First-principles data

substitutional hydrogen on an oxygen site, H_O, in amorphous indium silicon zinc oxide (In:Si:Zn = 3:1:2), q = 0, H–Si = 1.50 Å, H–In = 2.31 Å, nearest O at 2.47 Å from H / DFT (r2SCAN) (remark: a learned potential made the glass) / Bader charge of H: -0.74 e
substitutional hydrogen on an oxygen site, H_O, in amorphous indium tungsten zinc oxide (In:W:Zn = 3:1:2), H attached to In (1.85 Å) and a second In (2.15 Å), 2.78 Å from the closest O, charge state q = 0 / DFT (r2SCAN) (remark: a learned potential made the glass) / Bader charge of H: -0.45 e